AuGe3Te4 (space group Amm2, #38); r2SCAN+rVV10; resistivity × MFP, worst axis 20.4 ×10⁻¹⁶ Ω m²
KCaBeCl5 (space group C2/c); r2SCAN+rVV10 shifted to the HSE06 gap; refractive index at 589 nm nearly parallel to a* 1.64; n(589 nm) at 4° from c 1.65; index of refraction along b at a wavelength of 589 nm 1.65
Zr6C5 (space group C2/m, #12); r²SCAN; interband part of Im ε(ω) at a photon energy of 3 eV 11; interband part of Im ε(ω) at a photon energy of 5 eV 9.5
NaEr(PO4)F (space group C2/m); r²SCAN; ⟨q_Bader⟩(Na) 0.90 e; ⟨q_Bader⟩(Er) 2.34 e; ⟨q_Bader⟩(P) 3.88 e; ⟨q_Bader⟩(O) -1.57 e; ⟨q_Bader⟩(F) -0.83 e
La3Ir2O (space group C2/c, #15); r²SCAN; interband part of Im ε(ω) at a photon energy of 3 eV 14; interband part of Im ε(ω) at a photon energy of 5 eV 9.0
Na2LiNpI6 (space group R3); r2SCAN+rVV10 shifted to the HSE06 gap; energy at which direct absorption first reaches 1 per micrometre 4.47 eV; theoretical absorption onset energy minus bandgap 1.00 eV; energy at which direct absorption first reaches 10 per micrometre 4.59 eV; α_direct at λ = 589 nm 0.00 per μm; ideal solar cell efficiency η (thickness L = 0.5 μm, direct absorption) 0.4 %
C23H14O (space group P-1, #2); r2SCAN+rVV10; C 2p electron count per atom (filled states) 2.8; band center ε_2p − E_VBM of occupied C states -5.13 eV; H 1s electron count per atom (filled states) 0.7; band center ε_1s − E_VBM of occupied H states -6.24 eV; O 2p electron count per atom (filled states) 4.6; band center ε_2p − E_VBM of occupied O states -3.83 eV
Hf4CoNiAs2 (space group Pm, #6); r²SCAN; hafnium 5d density of states at the Fermi energy per eV per hafnium atom 0.56; cobalt 3d density of states at the Fermi energy per eV per cobalt atom 0.49; nickel 3d density of states at the Fermi energy per eV per nickel atom 0.34; arsenic 4s density of states at the Fermi energy per eV per arsenic atom 0.008; arsenic 4p density of states at the Fermi energy per eV per arsenic atom 0.077
YAu3Al (space group P2_1/m, #11); r²SCAN; yttrium 4d density of states at the Fermi energy per eV per yttrium atom 0.60; gold 5d density of states at the Fermi energy per eV per gold atom 0.062; aluminum 3p density of states at the Fermi energy per eV per aluminum atom 0.39
LiMnNpO6 (space group P4_2nm, #102); r²SCAN; magnetic moment 0.0 μ_B/atom
Ag2CdSiTe2Se2 (space group C2, #5); r2SCAN + spin-orbit coupling; band gap E_g including spin-orbit coupling (r2SCAN) 0.73 eV
Ti3PdO (space group Pm-3m, #221); r²SCAN; volume per atom 14 Å3/atom
RbCaCuH4 (space group P2_1/m, #11); r²SCAN; stiffness matrix element C11 53.0 GPa; stiffness matrix element C12 12.8 GPa; stiffness matrix element C13 11.1 GPa; stiffness matrix element C22 52.1 GPa; stiffness matrix element C23 13.1 GPa; stiffness matrix element C33 53.9 GPa
Pt3Cu2 (space group R-3m, #166); r²SCAN; distance between the nearest platinum and copper atoms 2.63 Å
MgRuGe (space group Pnma, #62); r²SCAN; formation energy per atom -0.3 eV per atom
CaNiRuAs2 (space group I-4m2); r²SCAN; average Bader volume of Ca 14.0 Å3; average Bader volume of Ni 12.9 Å3; average Bader volume of Ru 18.1 Å3; average Bader volume of As 22.2 Å3
NdRhSi2 (space group Cmcm); r²SCAN; neodymium 5d density of states at the Fermi energy per eV per neodymium atom 0.63; rhodium 4d density of states at the Fermi energy per eV per rhodium atom 0.37; silicon 3p density of states at the Fermi energy per eV per silicon atom 0.29
AgNb2F11 (space group Ibam, #72); r²SCAN; a-axis electron effective mass 4.2 m_e; electron m* (∥ b) 8.6 m_e; effective electron mass in the c direction 16 m_e
Li4ScCrO6 (space group C2, #5); r2SCAN+U shifted to the HSE06 gap; n_∞ 2.26; optical permittivity ε_opt 5.13; RI at 589 nm 2.59; birefringence Δn at long wavelengths 0.292; Δn at 589 nm 0.534; energy at which direct absorption first reaches 1 per micrometre 2.26 eV
ZnBeSe2 (space group Cm, #8); r²SCAN; electron DOS mass m_de 0.25 m_e; N_C (300 K) 3.1e+18 cm^-3; spacing of the two lowest CBs 0.15 eV; m_h* 0.74 m_e; valence band DOS mass 0.94 m_e; effective DOS N_v (T = 300 K) 2.3e+19 cm^-3
Y2RuGa (space group P4/mmm); r²SCAN; distance between the nearest yttrium and gallium atoms 3.01 Å; distance between the nearest yttrium and ruthenium atoms 3.01 Å
Ag2Au3Zn4 (space group C2/m, #12); r²SCAN; ⟨q_Bader⟩(Ag) -0.03 e; ⟨q_Bader⟩(Au) -0.65 e; ⟨q_Bader⟩(Zn) 0.50 e
Tl2CdSe4 (space group I-4); r2SCAN+rVV10; m_h* (ab plane) 0.56 m_e; c-axis hole mass m_h,c 0.70 m_e
CeHfGe2O8 (space group I-4m2, #119); r²SCAN; distance between the nearest germanium and oxygen atoms 1.74 Å; distance between the nearest hafnium and oxygen atoms 2.15 Å; distance between the nearest cerium and oxygen atoms 2.24 Å